Relaxed structures from a DFT study of the gas-phase reaction Hf(CH3)2Cp2 + Si(OH)3(Si(OH)3) → Hf(Si(OH)3)(CH3)Cp2 + Si(OH)3(CH3); second reactant: a molecular model of an oxygen vacancy, surface modeled: silica

They can include metastable forms and fragments. Learned potentials proposed many of the starting structures.

A free molecule (11 C, 16 H, 1 Hf, 3 O and 1 Si atoms, singlet), relaxed in ωB97X-D3(BJ):
32
pbc="F F F"
Hf 0.122 -0.429 -0.14
C 0.408 -0.409 -2.375
H -0.534 -0.252 -2.928
H 0.826 -1.375 -2.72
H 1.121 0.368 -2.701
C -2.34 -0.769 -0.534
H -2.816 -0.132 -1.278
C -2.19 -0.443 0.842
H -2.574 0.451 1.331
C -1.458 -1.486 1.458
H -1.176 -1.534 2.509
C -1.146 -2.455 0.462
H -0.606 -3.389 0.618
C -1.713 -2.013 -0.764
H -1.638 -2.523 -1.724
C 1.585 -0.117 1.852
H 1.111 0.183 2.787
C 2.078 0.772 0.858
H 2.085 1.859 0.916
C 2.589 -0.01 -0.207
H 3.03 0.371 -1.127
C 2.413 -1.378 0.125
H 2.697 -2.23 -0.494
C 1.805 -1.442 1.405
H 1.54 -2.352 1.942
O -2.058 2.41 -0.732
H -2.364 3.323 -0.768
Si -0.592 2.161 0.037
O 0.45 3.336 -0.569
H 0.563 3.317 -1.524
O -0.698 2.628 1.636
H -0.52 3.56 1.806

The products' complex (12 C, 22 H, 1 Hf, 6 O and 2 Si atoms, singlet), relaxed in ωB97X-D3(BJ):
43
pbc="F F F"
Hf 0.213 -0.862 -1.468
C -0.291 -0.217 -3.575
H 0.424 0.489 -4.032
H -0.277 -1.115 -4.225
H -1.303 0.214 -3.667
C -0.804 0.918 5.17
H -1.505 1.611 5.661
H 0.137 0.906 5.74
H -1.244 -0.09 5.208
C -2.246 -0.9 -0.951
H -2.846 -0.033 -1.223
C -1.573 -1.076 0.289
H -1.6 -0.394 1.138
C -0.875 -2.303 0.234
H -0.261 -2.716 1.034
C -1.109 -2.889 -1.043
H -0.729 -3.85 -1.391
C -1.978 -2.025 -1.762
H -2.342 -2.183 -2.777
C 2.532 -0.648 -2.395
H 2.689 -0.078 -3.309
C 2.239 -2.034 -2.321
H 2.129 -2.712 -3.168
C 2.12 -2.382 -0.951
H 1.904 -3.376 -0.56
C 2.311 -1.209 -0.181
H 2.26 -1.139 0.906
C 2.577 -0.134 -1.076
H 2.808 0.889 -0.785
O 1.136 2.055 0.603
H 0.918 2.766 1.226
Si 0.048 1.705 -0.618
O -1.441 2.23 0.004
H -1.761 3.028 -0.43
O 0.333 2.799 -1.848
H 0.306 2.412 -2.728
Si -0.498 1.412 3.418
O -1.948 1.459 2.655
H -1.926 1.789 1.736
O 0.567 0.365 2.741
H 1.001 0.75 1.957
O 0.229 2.907 3.262
H -0.324 3.657 3.501

An intermediate (12 C, 22 H, 1 Hf, 6 O and 2 Si atoms, singlet), relaxed in ωB97X-D3(BJ):
43
pbc="F F F"
Hf 1.118 -0.217 0.347
C 1.227 -2.339 1.253
H 0.339 -2.566 1.872
H 2.103 -2.499 1.905
H 1.271 -3.112 0.465
C -1.735 -0.398 -2.941
H -2.581 -0.917 -3.416
H -0.808 -0.933 -3.204
H -1.661 0.609 -3.38
C 3.202 -1.328 -0.567
H 3.588 -2.208 -0.058
C 3.537 0.01 -0.281
H 4.243 0.341 0.481
C 2.795 0.849 -1.161
H 2.829 1.938 -1.2
C 2.037 0.012 -2.015
H 1.341 0.353 -2.778
C 2.258 -1.326 -1.632
H 1.786 -2.206 -2.068
C -0.17 0.91 2.207
H -1.259 0.843 2.21
C 0.728 0.019 2.832
H 0.459 -0.868 3.401
C 2.05 0.46 2.566
H 2.964 -0.028 2.902
C 1.963 1.661 1.815
H 2.801 2.263 1.465
C 0.599 1.932 1.583
H 0.194 2.783 1.037
O -0.397 0.844 -0.906
H -0.653 1.748 -0.696
Si -1.889 -0.288 -1.075
O -0.73 -1.293 -0.25
H -1.04 -2.134 0.095
O -3.181 -1.436 -0.764
H -3.258 -2.183 -1.366
Si -3.254 1.274 -0.048
O -2.387 2.65 0.282
H -2.899 3.451 0.429
O -4.527 1.819 -0.955
H -5.259 1.203 -1.058
O -3.811 0.631 1.374
H -3.933 -0.325 1.3

The reactants' complex (12 C, 22 H, 1 Hf, 6 O and 2 Si atoms, singlet), relaxed in ωB97X-D3(BJ):
43
pbc="F F F"
Hf 0.606 -1.359 0.825
C -0.049 -3.23 1.903
H -0.806 -2.996 2.673
H 0.777 -3.756 2.416
H -0.503 -3.955 1.205
C -1.42 -0.74 0.02
H -1.221 0.095 -0.674
H -1.9 -1.548 -0.559
H -2.109 -0.397 0.809
C 0.857 -1.669 -1.665
H 0.049 -1.315 -2.303
C 0.976 -2.96 -1.101
H 0.272 -3.781 -1.227
C 2.157 -2.992 -0.316
H 2.52 -3.844 0.257
C 2.764 -1.716 -0.392
H 3.69 -1.417 0.099
C 1.952 -0.889 -1.215
H 2.124 0.162 -1.449
C 1.078 -0.775 3.236
H 1.067 -1.576 3.973
C 2.196 -0.364 2.469
H 3.202 -0.777 2.535
C 1.776 0.697 1.618
H 2.396 1.231 0.899
C 0.401 0.93 1.855
H -0.224 1.661 1.342
C -0.03 0.014 2.847
H -1.047 -0.085 3.227
O -0.262 3.957 -3.026
H -1.084 4.397 -3.273
Si -0.447 2.54 -2.203
O -0.433 1.211 -3.166
H 0.353 1.058 -3.702
O 0.881 2.416 -1.23
H 1.133 3.23 -0.782
Si -2.508 2.662 -1.135
O -3.336 3.879 -1.888
H -4.212 3.644 -2.213
O -3.522 1.377 -1.209
H -3.157 0.54 -0.888
O -2.12 3.092 0.408
H -2.836 3.349 0.999
